Relaxed structures from a DFT study of these cases:
- an O vacancy with added H near the interface of orthorhombic Hf0.5Zr0.5O2(100) on amorphous Al2O3
- an O vacancy near the interface of orthorhombic Hf0.5Zr0.5O2(100) on amorphous Al2O3

They can include metastable forms and reference structures, such as a clean host or a free molecule. Learned potentials proposed many of the starting structures, and made any amorphous part.

A periodic cell (Al54HHf25O180Zr25, net moment 1 μB), relaxed in HSE06:
285
Lattice="11.3069 0 0 0.0483 11.343 0 0 0 24.4208" pbc="T T T"
O 6.209 1.597 0.101
O 7.111 3.972 0.072
O 3.617 8.174 0.113
O 7.53 8.678 0.1
O 4.485 10.77 0.091
O 1.39 3.396 0.179
O 4.699 4.495 0.228
O 8.63 6.11 0.17
O 10.073 10.075 0.382
O 8.953 2.187 0.465
O 11.136 6.464 0.511
O 1.813 10.995 0.503
Zr 6.408 11.114 0.952
Zr 1.914 1.64 1.139
Zr 4.147 6.385 1.055
Zr 8.867 4.258 1.154
Zr 11.1 8.319 1.228
Hf 1.076 5.071 1.421
Hf 9.864 0.622 1.545
Hf 5.54 3.047 1.464
Hf 7.553 7.219 1.503
Hf 3.247 9.733 1.46
O 3.779 1.833 1.8
O 8.156 10.963 1.952
O 10.649 4.05 2.07
O 1.535 8.616 2.069
O 5.926 6.195 2.236
O 9.45 7.93 2.415
O 0.412 1.149 2.482
O 2.796 5.652 2.519
O 5.085 10.222 2.458
O 7.307 3.421 2.563
O 6.052 1.224 2.702
O 3.853 8.011 2.731
O 1.623 3.411 2.79
O 8.365 5.678 2.794
O 10.553 10.3 2.859
O 0.38 6.421 3.089
O 7.102 8.558 3.094
O 2.646 10.965 3.099
O 9.394 1.787 3.192
O 4.88 3.963 3.209
Zr 4.346 0.641 3.723
Zr 8.798 9.661 3.706
Zr 11.146 2.898 3.777
Zr 2.113 7.434 3.786
Zr 6.59 5.136 3.861
Hf 7.559 1.852 4.071
Hf 3.074 4.091 4.114
Hf 9.886 6.375 4.076
Hf 5.332 8.653 4.084
Hf 0.803 10.902 4.091
O 3.195 2.033 4.622
O 0.961 8.869 4.646
O 7.738 11.127 4.617
O 10.02 4.349 4.659
O 5.458 6.623 4.705
O 0.155 1.289 5.11
O 2.418 5.834 5.119
O 9.224 8.109 5.083
O 4.697 10.395 5.099
O 6.941 3.543 5.176
O 5.816 1.303 5.365
O 1.323 3.552 5.409
O 8.104 5.838 5.381
O 3.564 8.127 5.377
O 10.389 10.374 5.429
O 8.855 2.045 5.806
O 4.357 4.312 5.834
O 11.139 6.583 5.802
O 6.64 8.867 5.79
O 2.103 11.102 5.81
Zr 1.956 1.79 6.403
Zr 8.748 4.09 6.409
Zr 4.231 6.369 6.406
Zr 11.012 8.636 6.397
Zr 6.517 10.906 6.382
Hf 9.981 0.625 6.708
Hf 5.498 2.879 6.738
Hf 0.965 5.148 6.724
Hf 7.769 7.43 6.717
Hf 3.256 9.704 6.732
O 3.786 1.734 7.292
O 10.579 4.001 7.296
O 6.08 6.289 7.263
O 1.531 8.6 7.301
O 8.325 10.833 7.29
O 0.454 1.124 7.708
O 7.262 3.425 7.742
O 2.732 5.674 7.703
O 9.536 7.957 7.758
O 5.049 10.213 7.757
O 6.153 1.156 8.022
O 8.451 5.683 7.991
O 3.891 7.96 7.995
O 10.653 10.214 8.02
O 1.608 3.4 8.053
O 0.381 6.302 8.45
O 9.407 1.781 8.462
O 4.909 3.991 8.482
O 7.184 8.54 8.456
O 2.685 10.83 8.472
Zr 4.404 0.582 9.034
Zr 11.104 2.871 9.039
Zr 6.639 5.148 9.01
Zr 2.12 7.379 9.005
Zr 8.865 9.731 9.073
Hf 0.831 10.817 9.282
Hf 7.617 1.827 9.424
Hf 3.109 3.995 9.366
Hf 9.885 6.401 9.359
Hf 5.389 8.569 9.375
O 5.388 6.527 9.832
O 3.198 1.964 9.927
O 0.951 8.813 9.93
O 7.745 11.157 9.949
O 10.082 4.377 9.99
O 2.448 5.726 10.238
O 0.217 1.2 10.264
O 7.069 3.59 10.324
O 9.286 8.13 10.426
O 4.685 10.304 10.414
O 8.081 5.882 10.553
O 10.337 10.435 10.631
O 5.732 1.375 10.696
O 1.311 3.49 10.719
O 3.533 8.043 10.653
O 6.691 8.839 11.052
O 8.921 2.022 11.157
O 4.354 4.22 11.228
O 11.133 6.627 11.186
O 2.106 10.93 11.191
Zr 1.858 1.579 11.506
Zr 8.637 4.143 11.649
Zr 4.131 6.261 11.614
Zr 11.066 8.764 11.656
Zr 6.468 10.824 11.701
Hf 0.827 5.073 11.889
Hf 7.861 7.398 11.963
Hf 3.393 9.575 12.017
Hf 10 0.596 12.195
Hf 5.309 2.682 12.233
O 5.93 6.7 12.386
O 10.47 4.138 12.644
O 2.39 5.96 12.732
O 8.495 10.694 12.749
O 3.373 1.982 12.759
O 1.537 8.544 12.796
O 0.395 1.655 12.924
O 7.103 3.345 12.958
H 5.195 9.859 13.027
O 8.334 5.692 13.116
O 9.641 8.091 13.126
O 11.184 10.357 13.098
O 5.98 0.903 13.241
O 3.903 7.768 13.398
O 7.322 8.253 13.822
O 9.444 1.977 13.906
Al 10.975 2.995 13.936
O 1.365 3.913 13.895
O 2.992 10.39 13.909
Al 2.162 7.186 14.039
Al 5.645 7.606 13.964
Al 8.627 9.497 14.082
Al 2.855 2.896 14.184
O 4.396 3.755 14.169
Al 1.267 9.912 14.174
Al 7.919 2.691 14.356
O 0.326 6.412 14.488
Al 10.161 7.354 14.725
Al 6.359 0.288 14.833
Al 7.714 5.674 14.76
O 5.944 6.001 14.856
Al 4.461 5.106 15.241
Al 4.123 9.875 15.183
O 1.693 8.439 15.292
O 7.735 10.509 15.283
O 8.116 4.087 15.431
Al 0.97 4.986 15.399
O 2.782 5.823 15.351
O 10.035 9.047 15.384
O 7.007 1.759 15.483
O 2.26 2.125 15.545
O 5.252 8.492 15.493
O 10.818 3.876 15.59
O 0.817 10.956 15.629
O 8.91 6.594 15.73
O 5.034 11.273 15.834
Al 1.623 0.923 16.529
Al 11.01 9.969 16.56
Al 9.393 3.94 16.68
O 3.205 9.931 16.677
O 4.428 4.859 16.991
Al 6.119 8.138 17.029
Al 2.182 8.606 17.001
Al 8.197 10.284 16.966
Al 7.337 1.97 17.174
O 1.173 5.244 17.225
O 9.084 2.291 17.314
O 7.854 8.605 17.334
O 6.636 6.446 17.449
O 9.801 10.879 17.419
Al 2.922 5.651 17.513
Al 4.331 11.039 17.547
Al 8.555 6.86 17.672
O 7.283 0.28 17.751
O 0.431 1.339 17.783
O 3.107 7.369 17.793
O 0.679 9.15 17.799
O 2.795 0.711 17.855
O 6.452 3.211 17.866
Al 5.939 4.838 17.926
O 5.362 9.427 17.945
O 8.999 5.062 17.986
Al 10.07 1.137 18.289
O 10.316 7.141 18.273
Al 0.214 5.856 18.597
O 5.058 0.319 19.033
Al 1.629 1.095 19.183
O 3.101 5.347 19.33
Al 11.328 8.334 19.308
Al 6.887 0.121 19.464
O 1.214 7.013 19.477
Al 5.011 9.213 19.631
O 5.854 4.921 19.689
O 7.982 6.794 19.727
O 10.208 2.141 19.801
O 1.677 2.85 19.757
O 10.859 4.748 19.787
Al 3.057 7.243 19.782
O 8.826 0.204 19.936
O 5 7.475 19.878
O 3.23 9.2 19.853
Al 9.047 5.143 19.962
O 0.525 11.18 19.986
O 9.817 8.905 20.143
O 8.116 3.713 20.322
Al 3.055 3.88 20.267
O 6.831 1.629 20.377
O 4.45 2.832 20.366
Al 0.092 3.221 20.43
Al 6.31 6.444 20.35
O 6.423 10.036 20.367
O 2.746 0.54 20.51
Al 4.419 1.081 20.471
Al 6.279 3.373 20.513
Al 8.611 2 20.638
Al 10.253 10.586 20.665
Al 2.051 10.235 20.752
O 0.811 8.941 20.973
Al 8.903 7.694 21.155
O 9.322 5.993 21.575
O 3.031 7.176 21.808
O 4.983 0.296 21.978
O 2.511 4.3 21.951
O 7.736 8.706 22.038
O 0.22 2.774 22.136
O 6.415 6.251 22.087
Al 6.306 10.306 22.121
O 6.252 3.515 22.313
O 8.749 2.063 22.402
O 0.467 6.359 22.446
Al 0.266 8.115 22.415
O 2.776 10.093 22.42
O 10.276 10.571 22.413
O 5.292 8.89 22.55
Al 2.124 5.908 22.655
Al 3.591 8.554 22.808
Al 1.791 2.988 22.933
O 9.862 7.989 22.898
Al 3.622 0.135 23.122
Al 6.589 7.78 23.114
Al 10.059 6.003 23.302
O 2.728 1.605 23.394
Al 7.328 2.494 23.433
Al 10.188 2.477 23.422
Al 6.059 4.981 23.42
Al 8.834 9.58 23.411
O 7.419 10.868 23.395
O 10.034 4.228 23.785
O 0.804 8.944 23.834
Al 0.232 10.681 23.823
O 11.128 1.098 24.236
O 5.923 6.688 24.34
O 2.422 5.832 24.379

A periodic cell (Al54HHf25O180Zr25, charge -1), relaxed in HSE06:
285
Lattice="11.3069 0 0 0.0483 11.343 0 0 0 24.4208" pbc="T T T"
O 6.2 1.599 0.097
O 7.106 3.969 0.07
O 3.613 8.169 0.118
O 7.546 8.655 0.094
O 4.476 10.771 0.092
O 1.378 3.389 0.166
O 4.694 4.493 0.226
O 8.629 6.098 0.173
O 10.074 10.06 0.39
O 8.948 2.183 0.472
O 11.134 6.451 0.509
O 1.805 10.99 0.503
Zr 6.399 11.121 0.955
Zr 1.906 1.637 1.135
Zr 4.144 6.384 1.058
Zr 8.863 4.252 1.157
Zr 11.098 8.301 1.232
Hf 1.075 5.064 1.42
Hf 9.858 0.617 1.548
Hf 5.534 3.049 1.464
Hf 7.553 7.214 1.506
Hf 3.242 9.733 1.462
O 3.772 1.838 1.789
O 8.146 10.961 1.948
O 10.646 4.05 2.065
O 1.53 8.621 2.071
O 5.92 6.196 2.234
O 9.444 7.929 2.419
O 0.406 1.151 2.478
O 2.79 5.656 2.522
O 5.081 10.225 2.455
O 7.299 3.424 2.563
O 6.044 1.229 2.698
O 3.847 8.015 2.733
O 1.617 3.415 2.784
O 8.358 5.677 2.797
O 10.537 10.309 2.87
O 0.372 6.431 3.082
O 7.095 8.559 3.089
O 2.638 10.972 3.092
O 9.386 1.791 3.189
O 4.872 3.967 3.204
Zr 4.337 0.65 3.724
Zr 8.787 9.665 3.713
Zr 11.138 2.904 3.779
Zr 2.105 7.443 3.792
Zr 6.581 5.144 3.867
Hf 7.553 1.859 4.074
Hf 3.067 4.101 4.117
Hf 9.88 6.381 4.082
Hf 5.326 8.662 4.087
Hf 0.795 10.91 4.095
O 3.183 2.043 4.609
O 0.952 8.877 4.646
O 7.731 11.136 4.611
O 10.008 4.355 4.651
O 5.449 6.631 4.702
O 0.142 1.298 5.103
O 2.407 5.844 5.123
O 9.216 8.118 5.086
O 4.689 10.405 5.089
O 6.932 3.553 5.174
O 5.808 1.315 5.358
O 1.314 3.563 5.404
O 8.095 5.848 5.381
O 3.558 8.136 5.374
O 10.383 10.382 5.437
O 8.841 2.053 5.805
O 4.351 4.327 5.825
O 11.13 6.592 5.799
O 6.633 8.877 5.787
O 2.097 11.116 5.797
Zr 1.943 1.802 6.404
Zr 8.732 4.101 6.417
Zr 4.226 6.383 6.413
Zr 10.999 8.648 6.411
Zr 6.505 10.922 6.386
Hf 9.962 0.632 6.719
Hf 5.491 2.893 6.743
Hf 0.957 5.159 6.731
Hf 7.761 7.442 6.727
Hf 3.248 9.721 6.732
O 3.776 1.753 7.267
O 10.564 4.013 7.283
O 6.072 6.298 7.261
O 1.522 8.611 7.296
O 8.31 10.841 7.289
O 0.436 1.142 7.695
O 7.251 3.448 7.745
O 2.728 5.691 7.71
O 5.038 10.235 7.734
O 9.529 7.966 7.76
O 6.143 1.177 8.015
O 1.588 3.423 8.045
O 8.438 5.7 7.992
O 3.889 7.979 7.991
O 10.637 10.231 8.033
O 0.371 6.319 8.446
O 2.664 10.854 8.446
O 9.379 1.78 8.468
O 4.893 4.009 8.472
O 7.179 8.55 8.458
Zr 4.39 0.61 9.033
Zr 11.084 2.886 9.038
Zr 6.631 5.15 9.019
Zr 2.117 7.407 9.01
Zr 8.841 9.758 9.101
Hf 0.823 10.847 9.29
Hf 3.093 4.031 9.368
Hf 9.877 6.417 9.362
Hf 5.391 8.595 9.387
Hf 7.597 1.798 9.467
O 5.395 6.545 9.828
O 3.169 1.999 9.891
O 0.948 8.836 9.935
O 10.051 4.385 9.966
O 7.677 11.137 9.958
O 0.207 1.235 10.241
O 2.418 5.763 10.247
O 7.022 3.582 10.352
O 9.278 8.145 10.43
O 4.668 10.331 10.352
O 8.071 5.886 10.554
O 3.543 8.059 10.632
O 10.32 10.459 10.648
O 5.684 1.368 10.689
O 1.294 3.528 10.713
O 6.672 8.842 11.085
O 2.097 10.99 11.146
O 8.909 2.026 11.16
O 4.328 4.268 11.193
O 11.123 6.636 11.185
Zr 1.841 1.62 11.5
Zr 4.14 6.301 11.611
Zr 8.642 4.159 11.656
Zr 11.069 8.78 11.672
Zr 6.318 10.811 11.84
Hf 0.846 5.11 11.901
Hf 7.861 7.413 11.965
Hf 3.401 9.631 11.964
Hf 9.96 0.59 12.233
Hf 5.34 2.741 12.19
O 5.946 6.669 12.398
O 10.486 4.15 12.624
O 3.382 2.023 12.711
O 2.421 5.966 12.752
O 1.501 8.521 12.827
O 8.468 10.695 12.798
O 0.377 1.658 12.922
O 7.11 3.441 12.957
O 8.385 5.719 13.114
O 9.65 8.108 13.137
O 11.19 10.372 13.108
O 6.035 1.079 13.229
O 3.929 7.803 13.391
O 7.335 8.231 13.834
H 5.828 10.18 13.766
O 9.421 2.003 13.883
Al 10.965 3.006 13.918
O 1.379 3.9 13.903
O 3.005 10.387 13.893
Al 2.177 7.206 14.041
Al 5.655 7.592 13.976
O 4.408 3.777 14.143
Al 8.634 9.486 14.116
Al 2.884 2.894 14.164
Al 1.289 9.901 14.175
Al 7.867 2.669 14.332
O 0.335 6.39 14.47
Al 7.725 5.667 14.739
Al 10.178 7.34 14.721
Al 6.382 0.203 14.756
O 5.961 5.991 14.86
Al 4.241 9.924 15.108
Al 4.476 5.103 15.237
O 1.672 8.424 15.308
O 7.818 10.501 15.341
O 8.091 4.074 15.412
Al 0.98 4.979 15.392
O 2.797 5.825 15.368
O 10.067 9.017 15.413
O 7.039 1.687 15.47
O 2.339 2.094 15.53
O 5.276 8.462 15.512
O 10.814 3.882 15.573
O 0.835 10.946 15.637
O 8.927 6.57 15.731
O 5.091 11.312 15.875
Al 1.69 0.894 16.507
Al 9.376 3.953 16.642
O 3.264 9.923 16.605
Al 11.051 9.938 16.572
O 4.448 4.847 16.988
Al 6.149 8.129 17.03
Al 2.236 8.616 16.981
Al 8.246 10.273 17.009
Al 7.347 1.93 17.15
O 1.184 5.221 17.222
O 9.103 2.293 17.254
O 7.886 8.591 17.366
Al 2.935 5.643 17.493
O 6.656 6.435 17.453
O 9.863 10.871 17.465
Al 4.372 11.016 17.527
O 0.498 1.373 17.749
Al 8.573 6.845 17.668
O 7.354 0.271 17.809
O 6.483 3.19 17.844
O 3.111 7.358 17.803
O 0.73 9.135 17.816
O 2.818 0.659 17.862
Al 5.967 4.817 17.909
O 8.997 5.045 17.981
O 5.381 9.403 17.954
Al 10.139 1.187 18.175
O 10.336 7.117 18.273
Al 0.225 5.825 18.598
O 5.08 0.3 19.027
Al 1.657 1.066 19.176
O 3.107 5.322 19.319
Al 0.048 8.31 19.309
Al 6.9 0.09 19.502
O 1.218 6.973 19.498
Al 5.006 9.188 19.629
O 5.877 4.902 19.675
O 7.992 6.774 19.731
O 10.183 2.062 19.759
O 1.671 2.816 19.764
O 10.853 4.697 19.769
Al 3.061 7.218 19.775
O 4.999 7.45 19.884
O 3.23 9.176 19.854
Al 9.046 5.113 19.957
O 0.537 11.167 19.987
O 8.742 0.129 20.107
O 9.841 8.879 20.145
O 8.13 3.673 20.323
Al 3.044 3.861 20.262
Al 6.317 6.428 20.342
O 6.797 1.619 20.391
O 4.445 2.824 20.362
Al 0.066 3.159 20.404
O 6.395 10.006 20.386
O 2.769 0.52 20.511
Al 4.447 1.069 20.464
Al 6.281 3.361 20.511
Al 8.591 1.939 20.647
Al 10.249 10.571 20.671
Al 2.059 10.219 20.75
O 0.831 8.919 20.976
Al 8.913 7.674 21.149
O 9.333 5.971 21.569
O 3.043 7.155 21.816
O 2.497 4.283 21.947
O 4.988 0.29 21.987
O 7.748 8.691 22.035
O 0.195 2.742 22.119
O 6.423 6.24 22.082
Al 6.304 10.295 22.131
O 6.245 3.516 22.311
O 8.736 2.054 22.41
O 0.47 6.348 22.449
Al 0.269 8.106 22.418
O 2.782 10.077 22.422
O 10.303 10.54 22.422
O 5.298 8.878 22.571
Al 2.125 5.892 22.655
Al 3.596 8.538 22.811
Al 1.768 2.97 22.918
O 9.866 7.967 22.901
Al 3.618 0.129 23.114
Al 6.6 7.766 23.111
Al 10.062 5.99 23.299
O 2.71 1.592 23.384
Al 7.315 2.496 23.428
Al 10.174 2.465 23.425
Al 6.054 4.979 23.419
Al 8.84 9.563 23.412
O 7.418 10.851 23.407
O 10.031 4.217 23.784
O 0.807 8.926 23.844
Al 0.234 10.665 23.832
O 11.117 1.087 24.238
O 5.92 6.679 24.335
O 2.422 5.822 24.38

A periodic cell (Al54Hf25O181Zr25), relaxed in r2SCAN:
285
Lattice="11.3069 0 0 0.0483 11.343 0 0 0 24.4208" pbc="T T T"
O 6.225 1.579 0.101
O 7.111 3.967 0.08
O 8.628 6.134 0.147
O 3.634 8.183 0.102
O 7.507 8.713 0.129
O 4.494 10.769 0.101
O 1.398 3.419 0.15
O 4.693 4.473 0.214
O 8.948 2.178 0.449
O 10.089 10.092 0.371
O 11.136 6.448 0.503
O 1.823 11 0.512
Zr 6.43 11.075 0.942
Zr 4.143 6.384 1.045
Zr 1.909 1.661 1.133
Zr 8.872 4.271 1.14
Zr 11.094 8.324 1.208
Hf 1.079 5.065 1.406
Hf 9.868 0.623 1.535
Hf 5.543 3.03 1.452
Hf 7.542 7.216 1.498
Hf 3.247 9.726 1.451
O 3.787 1.813 1.792
O 8.172 10.945 1.959
O 10.654 4.016 2.052
O 1.537 8.592 2.053
O 5.924 6.166 2.227
O 9.442 7.917 2.405
O 0.405 1.131 2.483
O 2.794 5.629 2.516
O 5.084 10.196 2.463
O 7.308 3.401 2.57
O 6.057 1.202 2.702
O 3.852 7.985 2.712
O 1.629 3.384 2.766
O 8.367 5.666 2.78
O 10.565 10.272 2.835
O 0.366 6.38 3.091
O 7.089 8.534 3.094
O 2.634 10.931 3.104
O 9.377 1.756 3.2
O 4.869 3.927 3.208
Zr 4.337 0.632 3.712
Zr 8.799 9.657 3.696
Zr 11.137 2.884 3.774
Zr 2.098 7.42 3.776
Zr 6.585 5.114 3.855
Hf 7.543 1.833 4.072
Hf 3.064 4.073 4.101
Hf 9.874 6.359 4.065
Hf 5.314 8.642 4.064
Hf 0.79 10.892 4.074
O 3.153 2.009 4.604
O 0.912 8.849 4.626
O 7.697 11.105 4.607
O 9.987 4.327 4.654
O 5.427 6.599 4.69
O 0.119 1.264 5.113
O 2.39 5.808 5.117
O 9.193 8.083 5.078
O 4.662 10.374 5.094
O 6.909 3.519 5.195
O 3.529 8.111 5.347
O 5.789 1.285 5.382
O 1.286 3.535 5.388
O 8.076 5.815 5.368
O 10.327 10.365 5.406
O 8.818 2.013 5.823
O 4.322 4.269 5.838
O 11.106 6.555 5.801
O 6.604 8.838 5.776
O 2.061 11.07 5.799
Zr 1.93 1.768 6.389
Zr 8.708 4.067 6.416
Zr 4.207 6.346 6.388
Zr 10.964 8.631 6.386
Zr 6.486 10.88 6.377
Hf 9.945 0.597 6.714
Hf 0.926 5.122 6.703
Hf 7.736 7.407 6.693
Hf 3.238 9.689 6.697
Hf 5.475 2.855 6.758
O 6.061 6.234 7.246
O 3.761 1.7 7.264
O 10.543 3.966 7.304
O 1.504 8.571 7.264
O 8.282 10.819 7.292
O 0.413 1.099 7.721
O 2.696 5.636 7.701
O 9.498 7.92 7.746
O 5.019 10.184 7.745
O 7.24 3.393 7.794
O 3.872 7.934 7.948
O 1.576 3.36 8.021
O 8.417 5.65 7.989
O 10.606 10.189 8.012
O 6.098 1.158 8.105
O 0.339 6.266 8.438
O 7.135 8.507 8.402
O 2.643 10.81 8.426
O 9.347 1.732 8.503
O 4.871 3.977 8.478
Zr 4.347 0.543 9.05
Zr 11.072 2.829 9.046
Zr 6.595 5.123 9.018
Zr 2.074 7.395 8.955
Zr 8.79 9.727 9.092
Hf 3.048 4.01 9.306
Hf 9.837 6.4 9.318
Hf 5.359 8.561 9.339
Hf 0.794 10.824 9.274
Hf 7.578 1.766 9.504
O 5.341 6.526 9.801
O 3.235 1.993 9.907
O 0.875 8.806 9.892
O 10.1 4.371 10.045
O 7.641 11.121 9.966
O 2.366 5.726 10.224
O 0.168 1.184 10.294
O 6.925 3.54 10.443
O 9.24 8.098 10.406
O 4.663 10.29 10.393
O 8.061 5.816 10.547
O 3.451 8.026 10.568
O 10.243 10.439 10.638
O 1.307 3.449 10.666
O 6.757 8.8 10.934
O 5.737 1.254 10.977
O 2.089 10.943 11.045
O 11.056 6.641 11.141
O 8.936 2.046 11.168
O 4.314 4.287 11.16
Zr 1.881 1.549 11.504
Zr 4.046 6.305 11.59
Zr 11.015 8.751 11.632
Zr 8.673 4.11 11.682
Hf 0.783 5.103 11.723
Hf 7.835 7.366 11.928
Zr 6.323 10.62 11.87
Hf 3.344 9.529 11.966
Hf 5.313 2.872 12.1
Hf 10 0.609 12.222
O 5.911 6.665 12.32
O 3.471 2.029 12.663
O 10.6 4.145 12.717
O 2.281 5.823 12.771
O 1.439 8.468 12.777
O 0.437 1.645 12.935
O 8.399 10.811 12.862
O 7.112 3.178 12.995
O 8.3 5.644 13.129
O 11.088 10.34 13.07
O 9.571 8.064 13.163
O 3.834 7.671 13.317
O 7.163 8.498 13.601
O 5.453 0.001 13.715
O 2.794 10.552 13.667
O 9.519 2 13.922
Al 5.58 7.64 13.851
Al 11.063 2.973 14.026
Al 2.105 7.178 14.053
Al 8.647 9.496 14.092
Al 1.185 9.941 14.132
O 4.463 3.717 14.197
Al 3.035 2.68 14.258
Al 7.992 2.668 14.398
O 1.516 3.587 14.409
O 0.336 6.383 14.573
Al 7.689 5.645 14.787
O 5.947 6.016 14.778
Al 10.175 7.337 14.772
Al 3.949 11.003 14.949
Al 6.464 0.107 15.122
Al 4.473 5.127 15.214
O 1.636 8.524 15.247
O 2.908 1.288 15.26
O 2.82 5.895 15.365
O 10.06 9.016 15.415
O 7.824 10.353 15.445
O 7.151 1.642 15.464
O 8.08 4.07 15.469
Al 0.994 4.969 15.496
O 5.416 8.341 15.539
O 4.171 9.091 15.509
O 0.705 11.029 15.544
O 10.769 3.938 15.645
O 8.846 6.631 15.725
O 5.129 0.175 16.198
Al 1.856 0.682 16.576
Al 11.108 9.92 16.553
Al 9.368 3.949 16.72
O 2.903 10.495 16.712
Al 2.492 8.78 16.791
O 4.451 4.856 16.967
Al 8.315 10.212 17.123
Al 7.379 1.904 17.19
Al 6.111 8.11 17.203
O 9.133 2.266 17.291
O 1.255 5.231 17.278
Al 2.989 5.748 17.487
O 6.65 6.409 17.461
O 7.846 8.581 17.524
O 9.921 10.837 17.508
O 0.6 1.343 17.696
Al 8.572 6.855 17.721
O 3.197 7.474 17.747
Al 4.33 11.166 17.68
O 7.367 0.236 17.835
O 6.485 3.171 17.829
O 0.842 9.149 17.757
Al 5.958 4.797 17.914
O 5.231 9.438 17.917
O 3.01 1.109 17.997
O 8.982 5.065 18.015
Al 10.239 1.169 18.187
O 10.371 7.147 18.233
Al 0.276 5.883 18.616
O 5.094 0.166 19.22
Al 1.722 1.223 19.209
Al 0.113 8.376 19.239
O 3.197 5.428 19.312
O 1.276 7.038 19.486
Al 6.991 0.094 19.559
Al 5.039 9.34 19.648
O 10.259 2.131 19.732
O 5.911 4.923 19.677
O 8.016 6.801 19.73
O 1.696 2.955 19.766
O 10.87 4.781 19.79
Al 3.114 7.322 19.755
O 5.063 7.557 19.841
O 3.26 9.265 19.884
Al 9.064 5.154 19.981
O 0.577 11.248 19.956
O 8.83 0.174 20.087
O 9.877 8.904 20.116
Al 3.11 3.951 20.246
O 8.17 3.704 20.331
Al 6.323 6.47 20.332
O 6.859 1.648 20.369
O 4.49 2.869 20.364
Al 0.097 3.25 20.424
O 6.545 9.971 20.396
Al 4.456 1.124 20.532
Al 6.329 3.385 20.526
O 2.765 0.624 20.594
Al 8.663 1.98 20.629
Al 10.324 10.589 20.663
Al 2.073 10.303 20.761
O 0.844 8.998 20.96
Al 8.947 7.713 21.137
O 9.336 6.008 21.588
O 3.072 7.209 21.796
O 2.567 4.335 21.945
O 5.041 0.304 22.011
O 0.249 2.788 22.123
O 6.402 6.246 22.071
O 7.784 8.678 22.075
Al 6.359 10.304 22.132
O 6.289 3.501 22.32
O 8.793 2.069 22.393
O 0.496 6.381 22.423
Al 0.307 8.143 22.395
O 2.799 10.125 22.434
O 10.349 10.576 22.413
Al 2.157 5.939 22.635
O 5.324 8.906 22.561
Al 3.616 8.583 22.801
Al 1.835 3.012 22.908
O 9.912 8.005 22.919
Al 3.657 0.158 23.131
Al 6.603 7.769 23.112
Al 10.085 6.022 23.296
O 2.764 1.631 23.401
Al 7.372 2.473 23.448
Al 10.222 2.486 23.413
Al 6.061 4.967 23.411
Al 8.871 9.584 23.411
O 7.482 10.886 23.384
O 10.049 4.238 23.775
O 0.847 8.947 23.833
Al 0.275 10.691 23.822
O 11.156 1.116 24.24
O 5.934 6.677 24.335
O 2.421 5.85 24.369
